Within r²SCAN, Na5Pr4Si4O16F [No. 82] is found to have an elastic shear modulus of 39.0 GPa, a Young's modulus of 103 GPa, a Poisson coefficient of 0.32, a D_calc of 4.46 g/cm³, a bulk modulus under hydrostatic loading of 96.2 GPa and a universal elastic anisotropy index of 0.24.
LaAuAsO [No. 129] was studied in r²SCAN, where its R at λ = 450 nm equals 40 %, its R at λ = 550 nm equals 28 %, its R at λ = 633 nm equals 20 % and its R at λ = 650 nm equals 19 %.
Within r2SCAN+U, Sr2CoRhO6 [No. 12] is found to have a Sr 4d projected DOS at the Fermi level (states/eV per Sr atom) of 0.033, a Co 3d projected DOS at the Fermi level (states/eV per Co atom) of 0.14, a Rh 4d projected DOS at the Fermi level (states/eV per Rh atom) of 0.96 and an O 2p projected DOS at the Fermi level (states/eV per O atom) of 0.18.
Within r²SCAN, Y5Fe2Ag2 [No. 64] is found to have an Y 4d orbital occupancy per atom of 2.1, a centre of gravity of the occupied Y 4d states with respect to the Fermi energy of -1.49 eV, a Fe 3d orbital occupancy per atom of 6.8, a centre of gravity of the occupied Fe 3d states with respect to the Fermi energy of -2.25 eV, an Ag 4d orbital occupancy per atom of 9.7 and a centre of gravity of the occupied Ag 4d states with respect to the Fermi energy of -5.21 eV.